Computed values

willemite-II silicon nitride | GGA-PBEsol | orientationally averaged electronic relative permittivity ε_r,∞ 4.743; vs observed: Si3N4 (amorphous): electronic permittivity 4.2
ScInN2 [R-3m], (10-10) surface, 3.8 Å film | GGA-PBEsol | avg. NN distance r_NN 2.123 Å | separation of the film's two opposite outermost atomic planes 2.384 Å | minimum nearest-neighbour distance 2.052 Å
MoLiC2 [#166], (11-20) surface plane, 7.7 Å thick film | r²SCAN (remark: doubtful) | γ_surf 0.55 J m⁻²
Hf3S4Se2, two-dimensional crystal | WC (remark: doubtful) | E_vac − E_VBM 5.89 eV
HfZrO4 [P21], Sc substituting for Zr, 1 in 4 | PET-OMat-S (machine-learned potential) | energy of substitution 2.42 eV
CuPt-ordered InGaAs2 [R3m], (11-20) surface, 6.3 Å film | GGA-PBE | conduction band minimum below the vacuum level 4.52 eV
ordered AlP0.5As0.5 [#160] | GGA-PBE | average volume per atom 22.2 A^3/atom
thortveitite-type indium disilicate, (110) surface plane, 15.4 Å thick film | HSE06@PBE | calculated lowest direct band-gap energy E_dir 4.625 eV
lithium iron(III) oxide [#141], (001) surface plane, 8.1 Å thick film | GGA-PBEsol | magnetic moment 0.94 μB/atom
Sn3GeTe4 [Pm-3m] | GGA-PBEsol (remark: doubtful: the cell and its end members may not have kept one structure) | mixing energy relative to SnTe and GeTe in the Fm-3m structure 24.50 meV atom⁻¹
Ti2PbSrO6 [#25], neutral O vacancy defect (site 1 of 4), 30-atom supercell | SCAN | total magnetization of the cell 0.000 μB | highest spin magnetic moment among all atomic sites 0.000 μB
PbSnSeTe [#119] | LDA | formation energy -0.36 eV atom⁻¹